First-principles data

According to DFT-PBEsol, the (10$\bar{1}$0) surface plane of hexagonal trisodium bismuthide in P6$_3$/mmc (4.7 Å slab) has a surface energy of 0.5 J m-2. According to MACE-MPA-0 (machine-learned potential), the (100) surface plane of ordered Hf$_{0.5}$Ti$_{0.5}$O$_2$ in P2$_1$ (9.9 Å slab) has a surface energy of 1.1 J m-2. At the DFT-PBE level, the (111) surface plane of alpha′-Ag$_3$In in Pm$\bar{3}$m (9.6 Å slab) (remark: doubtful: it includes the strain energy of another functional's geometry) shows a surface energy of 0.5 J m-2. According to PET-OMat-S (machine-learned potential), the (0001) surface plane of hexagonal lanthanum(III) oxide in P$\bar{3}$m1 (6.0 Å slab) has a surface energy of 0.6 J m-2.